With r2SCAN+rVV10, we obtain for In2AlAs3 in I-4m2 a shear modulus of 33 GPa and a Young's modulus of 85 GPa.